DFT results

Q: What does r²SCAN and r²SCAN+rVV10 give for Bi₂Ca₄O in I4/mmm?
A: The electronic dielectric constant is 8.69, the phonon contribution to the static permittivity is 17.1, the RI is 2.95, the Δn is 0.129, the sub-bandgap reflectance is 0.243 and the electronic polarizability is 31.4 Å³ per formula unit.

Task: estimate the r2SCAN meta-GGA result for AgF₂O₂V in P2₁/m (remark: has imaginary modes).
Answer: electronic dielectric constant 4.91, RI 2.22, Δn 0.442, sub-bandgap reflectance 0.143, electronic polarizability 10.6 Å³ per formula unit and highest polar LO phonon frequency 1011 cm^-1